DFT results

alpha-quartz SiO2, substitutional Hf impurity at the Si site complexed with a substitutional F impurity at the O site, spin state with total moment 0 μB for defect charge +1 and 1 μB for defect charge 0, metastable form of the defect at charge +1 by r2SCAN (remark: it has rearranged away from the named sites; one charge is never the lowest (negative U); one vibration describes it poorly; from an extrapolated curve; such values missed their lab check) -> Huang–Rhys factor in charge state 0, starting from the geometry of charge state +1 110